Computed values

[PET-OMat-S+D3(BJ) (machine-learned potential)] stannite-type Cu2ZnSnSe4, Rh_Sn, sublattice concentration 1/4: ΔE_sub = 1.51 eV
[HSE06] HgGa2Se3Te (P1), Ag substituting for Hg, 1 in 5 (remark: doubtful: it includes the strain energy of another functional's geometry): ΔE_sub = 1.03 eV
[HSE06] zinc-blende ZnS (F-43m), Cr_Zn, sublattice concentration 1/16 (remark: doubtful: it includes the strain energy of another functional's geometry): ΔE_sub = 0.99 eV
[optPBE-vdW] Li1 Mn1 O2 (Fddd), Pb_Li, sublattice concentration 1/8 (remark: doubtful: it includes the strain energy of another functional's geometry): ΔE_sub = 5.28 eV
[MS-PBEl] Ir5 Rh1 (Amm2), Ag_Rh, sublattice concentration 1/6 (remark: doubtful: it includes the strain energy of another functional's geometry): ΔE_sub = 1.48 eV
[MACE-MPA-0 (machine-learned potential)] Pd3Ni3In14 (R3m), Co substituting for Ni, 1 in 6: ΔE_sub = 0.48 eV
[r2SCAN] Au5 La1 (P6/mmm), Ta_La, sublattice concentration 1/6: ΔE_sub = 4.54 eV
[HSE06] C1 Co1 Pt1 Y2 (P4/mmm), Zn_Co, sublattice concentration 1/6 (remark: doubtful: it includes the strain energy of another functional's geometry): ΔE_sub = 0.53 eV
[PET-MAD-S 1.6 (machine-learned potential)] auricupride (AuCu3), Y_Au, sublattice concentration 1/8: ΔE_sub = 0.41 eV
[r2SCAN] As1 C1 Ti2 (R-3m), vanadium dopant on a Ti site, sublattice concentration 1/14: ΔE_sub = 0.88 eV
[HSE06+D3(BJ)] Nb1 S6 Se4 Sn4 (P3m1), Te_Se (site 3 of 4), sublattice concentration 1/12 (remark: doubtful: it includes the strain energy of another functional's geometry): ΔE_sub = 0.80 eV
[r2SCAN] double perovskite Sr2AlTaO6 (Fm-3m), Sb_Al, sublattice concentration 1/4: ΔE_sub = 8.14 eV
[MS1] triclinic CaSi2O5, Fe_Si (site 5 of 5), sublattice concentration 1/8 (remark: doubtful: it includes the strain energy of another functional's geometry): ΔE_sub = 5.69 eV
[r2SCAN+D3(BJ)-ATM+SOC] NbIr (Pmma), Ga substituting for Ir (site 1 of 2), 1 in 12 (remark: doubtful: it includes the strain energy of another functional's geometry): ΔE_sub = 0.44 eV
[HSE06] Mn3ZnC2 (P63/mmc), Cr substituting for Mn (3-fold site), 1 in 24 (remark: doubtful: it includes the strain energy of another functional's geometry): ΔE_sub = -0.47 eV
[r2SCAN+SOC] Al9 Ca2 La1 (R-3m), Hf_Ca, sublattice concentration 1/8 (remark: doubtful: it includes the strain energy of another functional's geometry): ΔE_sub = 0.51 eV